Calculated properties

| Crystal | Space group | System | Theory | Remark | Result |
|---|---|---|---|---|---|
| Bi1 Ir2 O6 | P-31m, No. 162 | - | DFT-HSE06 | not the ground state | computed band gap 0.00 eV |
| As1 H2 Li4 P1 Sr2 | Amm2, No. 38 | - | DFT-r2SCAN | - | hole mass (harmonic mean over directions) 0.436 m_e; shear modulus (Hill average) 32.32 GPa; Young's modulus (Hill average) 76.73 GPa; highest zone-centre vibration of the computed cell 1018 cm⁻¹; energy of mixing from Li2SrAsH and Li2SrPH in the Cmcm structure 1.378 meV/atom; Poisson's ratio (Hill average) 0.187 |
| Be1 Na1 P1(101) | P4/nmm, No. 129 | 13.0 Å film | DFT-HSE06 | - | electron affinity 3.52 eV |
| Sb1 Se2 | P-3m1, No. 164 | nanosheet, 3 layers | HSE06+D3(BJ) | - | work function 5.48 eV |